Computed values

According to r2SCAN+rVV10, CdRb3Cs3Br8 (space group R-3m) has a nearest-neighbour Cd–Br distance of 2.83 angstrom, a nearest-neighbour Rb–Br distance of 3.38 angstrom and a nearest-neighbour Cs–Br distance of 3.54 angstrom.
According to r2SCAN shifted to the HSE06 gap, AgAlSiO4 (space group R3c) has a long-wavelength refractive index of 1.50, a high-frequency dielectric constant of 2.26, an optical constant n at 589 nm of 1.52, a long-wavelength birefringence of 0.013, a birefringence (λ = 589 nm) of 0.015 and an Abbe number Vd of 54.